Computed values

TaW3S8 [Pmm2], +2% biaxial strain in the (010) plane by GFN1-xTB (tight binding) → mean atomic volume 17.4 Å3/atom
HfNbTi2O8 [Cmm2] by DFT-PBE → largest atomic spin magnetic moment 0.288 μ_B
Mg3GaP [Pm-3m] by DFT-PBEsol (remark: without LO-TO splitting) → highest optical phonon frequency at Γ 483 1/cm
rhombohedral BiFeO3, biaxially strained by +0.5% in the (0001) plane by DFT-PBE → ε⊥ (normal to the (0001) plane) -0.348 %
In2GaYN4 [Pm], at 1.5 GPa by DFT-r2SCAN → lattice constant a 5.494 angstrom, b-axis length 3.506 angstrom, unit-cell edge length c 6.184 angstrom, theoretical density 6.193 g/cm³, average nearest-neighbor distance ⟨dNN⟩ 2.066 angstrom, smallest first-neighbour distance of yttrium 2.207 angstrom
YRh3C [Pm-3m] by DFT-PBEsol → mean atomic volume 14.0 Å3/atom
ZrTiSi2 [Pmmm], at p = 16 GPa by DFT-r2SCAN → maximum first-shell bond length around titanium 2.815 angstrom, volume change -10.07 %
HfZrMoN3 [P3m1] by MACE-MPA-0 (machine-learned potential) → E_form -1.21 eV atom⁻¹